compound	space group	case	theory	remark	result	experiment
kesterite-type Cu2ZnGeTe4	-	point defect Sc_Cu (site 2 of 2), sublattice concentration 1/8	DFT-HSE06	-	calculated widest gap near the Fermi level 0.221 eV; calculated gap between filled and empty levels 0.000 eV	-
K4Cu2PSb	Amm2, no. 38	point defect Cs_K (site 1 of 2), sublattice concentration 1/16	DFT-PBEsol	-	calculated widest gap near the Fermi level 1.045 eV; calculated gap between filled and empty levels 1.045 eV	-
Ba2CdPoO6	Fm-3m, no. 225	point defect As_Po, sublattice concentration 1/4	DFT-r2SCAN	-	calculated widest gap near the Fermi level 1.261 eV; calculated gap between filled and empty levels 0.000 eV	-
Sc7NiCl12	R-3, no. 148	neutral point defect Sc_i, 40 atoms per supercell	DFT-HSE06	-	calculated widest gap near the Fermi level 0.579 eV; calculated gap between filled and empty levels 0.579 eV; net spin moment of the cell 3 μB; largest spin moment on one atom 0.765 μB	-
stannite copper zinc germanium sulfide	I-42m, no. 121	point defect Re_Zn, sublattice concentration 1/5	HISS	doubtful: the cell isn't fully relaxed	calculated widest gap near the Fermi level 0.865 eV; calculated gap between filled and empty levels 0.865 eV; net spin moment of the cell 1 μB; largest spin moment on one atom 0.435 μB	undoped Cu2ZnGeS4 (stannite, I-42m): band gap 2.25 eV (300 K, direct)
cubic strontium titanate	-	point defect Gd_Sr, sublattice concentration 1/8	DFT-HSE06	doubtful: the cell's symmetry or starting geometry may have kept it from a lower structure	calculated widest gap near the Fermi level 3.298 eV	undoped SrTiO3 (cubic perovskite, Pm-3m): band gap 3.2 eV
germanium dioxide (GeO2)	I-4, no. 82	point defect P_O (site 2 of 2), sublattice concentration 1/24	HLE16	-	calculated widest gap near the Fermi level 2.888 eV; calculated gap between filled and empty levels 2.888 eV	undoped GeO2 (amorphous): optical gap 5.63 eV
KNa2BiBr6	R3, no. 146	neutral point defect V_Na (site 2 of 2), 30 atoms per supercell	LC-ωPBE	-	calculated widest gap near the Fermi level 4.496 eV; calculated gap between filled and empty levels 3.166 eV; net spin moment of the cell 1 μB; largest spin moment on one atom 0.182 μB	-
ZnAl4GeN6	Cm, no. 8	point defect As_N (site 4 of 4), sublattice concentration 1/18	DFT-PBEsol	-	calculated widest gap near the Fermi level 1.862 eV; calculated gap between filled and empty levels 1.862 eV	-
Ag2Al2Se3Te	C2	Sb substituting for Te, 1 in 4	DFT-HSE06	-	calculated widest gap near the Fermi level 0.923 eV; calculated gap between filled and empty levels 0.902 eV; net spin moment of the cell 1 μB; largest spin moment on one atom 0.420 μB	-
MgPb4Se5	C2/m, no. 12	neutral point defect Mg_Pb (site 1 of 2), 30 atoms per supercell	r2SCAN0	-	calculated widest gap near the Fermi level 1.970 eV; calculated gap between filled and empty levels 1.970 eV	-
Li2PtH6	Fm-3m	-	M05-2X	-	calculated widest gap near the Fermi level 6.188 eV; calculated gap between filled and empty levels 6.188 eV	-